First-principles data

cubic Ge (space group Fd-3m), in shear on (001) along [100], other stresses relaxed | r2SCAN | normal strain ε_n across the shear plane at γ = 1.4% 0.0 % | normal strain ε_n across the shear plane at γ = 3.5% 0.1 % | normal strain ε_n across the shear plane at γ = 7% 0.5 % | normal strain ε_n across the shear plane at γ = 10.5% 1.0 % | normal strain ε_n across the shear plane at γ = 14% 1.7 % | normal strain ε_n across the shear plane at γ = 17.5% 2.3 %
hexagonal GaN (gallium nitride) (space group P6₃mc), wurtzite structure, in biaxial tension in (0001), equal strains in the plane, free along its normal | r2SCAN | ε_⊥ at biaxial strain ε_∥ = 0.8% -0.4 % | ε_⊥ at biaxial strain ε_∥ = 2% -1.0 % | ε_⊥ at biaxial strain ε_∥ = 4% -1.9 % | ε_⊥ at biaxial strain ε_∥ = 6% -2.8 % | ε_⊥ at biaxial strain ε_∥ = 8% -3.8 % | ε_⊥ at biaxial strain ε_∥ = 10% -4.9 %
cubic Ni-Al compound NiAl (space group Pm-3m), in biaxial tension in (100), equal strains in the plane, free along its normal | r2SCAN | ε_⊥ at biaxial strain ε_∥ = 0.8% -1.0 % | ε_⊥ at biaxial strain ε_∥ = 2% -2.3 % | ε_⊥ at biaxial strain ε_∥ = 4% -4.2 % | ε_⊥ at biaxial strain ε_∥ = 6% -5.8 %
hexagonal SiC (space group P6₃mc), 4H polytype, in shear on (11-22) along [-1-123], other stresses relaxed | r2SCAN | normal strain ε_n across the shear plane at γ = 1.4% 0.1 % | normal strain ε_n across the shear plane at γ = 3.5% 0.2 % | normal strain ε_n across the shear plane at γ = 7% 0.5 % | normal strain ε_n across the shear plane at γ = 10.5% 0.7 % | normal strain ε_n across the shear plane at γ = 14% 0.9 % | normal strain ε_n across the shear plane at γ = 17.5% 1.1 %